Simulation summary

1. Ti3CrCo6Si2 (space group P3m1), j: 0.48, double counting: fixed, bands: pbesol, kelvin: 600: PBEsol+DMFT at 600 K with J = 0.48 eV and a fixed double counting proportion of states on the magnetic ions at the poorer edge of the DMFT band gap, defined as 0 if the gap is absent or set by a broad band 0.00 %
2. NiPd₇ (space group Fm3̄m, no. 225), double counting: fixed, bands: r2scan, kelvin: 600: r²SCAN+DMFT at 600 K with a fixed double counting proportion of states on the magnetic ions at the poorer edge of the DMFT band gap, defined as 0 if the gap is absent or set by a broad band 0.00 %